| Formula | Space group | Method | Bulk modulus [GPa] |
|---|---|---|---|
| Ta$_6$C$_5$ | C2/m | r²SCAN | 286 |
| Mo3CrRh11Pt | Amm2 | GGA-PBEsol | 295 |
| Lu3Ni3Bi4 | I-43d | r²SCAN | 82 |
| Mn$_2$Zn$_2$C | P$\bar{3}$m1 | r²SCAN | 133 |